Calculated properties

interstitial F in a stack of orthorhombic Hf0.5Zr0.5O2 between TiN(111) electrodes with 5.6 more O per nm², 2.4 Å from the terminating plane of the electrode at interface 1, density per area 6.3×10¹³ cm⁻²; LAK (remark: one site in one model); Bader electrons gained by the electrode from the defect: -0.37; Bader charge on F: -0.81 e
C-for-O substitution in a monoclinic ZrO<sub>2</sub>(010) stack with TiN(001) electrodes on both sides and 5.5 extra O per nm², distance to the outermost electrode plane 0.8 Å, interface 1, neighbours: 1 Ti, 2 Zr, sheet density 9.2×10¹³ cm⁻²; DFT-PBEsol (remark: one site in one model; the defect moves or rebonds away from this site; includes another atom's leaving its site); Bader electrons gained by the electrode from the defect: 0.74; Bader charge on C: -0.35 e
N-for-O substitution in a monoclinic HfO<sub>2</sub>(010) stack with TiN(001) electrodes on both sides and 3.7 extra O per nm², distance to the outermost electrode plane 2.1 Å, interface 1, neighbours: 2 Hf, 1 Ti, sheet density 9.4×10¹³ cm⁻²; DFT-HSE06 (remark: one site in one model); Bader electrons gained by the electrode from the defect: -0.27; Bader charge on N: -1.67 e
La in place of Hf in a stack of (010) monoclinic HfO<sub>2</sub> between (110) W electrodes, 2.6 Å from the outermost electrode plane at interface 1, site bonded to 5 O, 9.4×10¹³ cm⁻²; DFT-PBEsol (remark: one site in one model); Bader electrons gained by the electrode from the defect: -0.30; Bader charge on La: 1.85 e
V_O in an Mo(110)/m-HfO<sub>2</sub>(010)/Mo(110) stack with 5.6 extra O atoms per nm², in monoclinic HfO<sub>2</sub>, 4.4 Å from the outermost electrode layer at interface 1, site with 4 Hf nearest neighbours, areal density 9.4×10¹³ cm⁻²; DFT-HSE06 (remark: one site in one model); Bader electrons gained by the electrode from the defect: 0.01; shortest distance across the vacancy, Hf-Hf: 3.36 angstrom
Si-for-Hf substitution in the Ti<sub>3</sub>AlC(001)/a-HfO<sub>2</sub>/Ti<sub>3</sub>AlC(001) stack, 3.2 Å from the electrode's outer plane at interface 1, in the amorphous HfO2, at a site bonded to 1 Al + 5 O, 7.2×10¹³ per cm²; LAK (remark: one site in one model); Bader electrons gained by the electrode from the defect: -0.25; Bader charge on Si: 3.34 e
C substituting for O in a stack of amorphous SiO<sub>2</sub> sandwiched between Mo(110) electrodes, with 1.8 nm⁻² of excess O, distance to the outermost electrode plane 1.4 Å, interface 1, neighbours: 2 Mo, 1 Si, sheet density 8.9×10¹³ cm⁻²; DFT-r2SCAN (remark: one site in one model); Bader electrons gained by the electrode from the defect: -0.39; length of the shortest bond formed by the C atom, with Si: 1.85 angstrom; Bader charge on C: -1.84 e
Ti-for-Al substitution in the TiN(001)/a-Al<sub>2</sub>O<sub>3</sub>/TiN(001) stack, 2.0 Å from the outermost electrode plane at interface 1, site bonded to 4 O, 8.6×10¹³ cm⁻²; DFT-PBEsol (remark: one site in one model; the defect moves or rebonds away from this site); Bader electrons gained by the electrode from the defect: 0.03; Bader charge on Ti: 1.91 e
N in place of O in a stack of (001) monoclinic HfO<sub>2</sub> between (001) TaN electrodes, distance to the outermost electrode plane 2.1 Å, interface 1, neighbours: 2 Hf, 1 Ta, sheet density 7.5×10¹³ cm⁻²; DFT-HSE06 (remark: one site in one model); Bader electrons gained by the electrode from the defect: 0.40; Bader charge on N: -1.78 e
La substituting for Al in a stack of amorphous Al<sub>2</sub>O<sub>3</sub> sandwiched between Mo(110) electrodes, with 6.2 nm⁻² of excess O, interface #1, 5.5 Å from the electrode's outermost atomic layer, in amorphous Al<sub>2</sub>O<sub>3</sub>, CN = 5 (O), 8.9×10¹³/cm²; DFT-r2SCAN (remark: one site in one model; the defect moves or rebonds away from this site; another charge is nearly as low); Bader electrons gained by the electrode from the defect: -0.20; Bader charge on La: 2.23 e; length of the shortest bond formed by the La atom, with O: 2.29 angstrom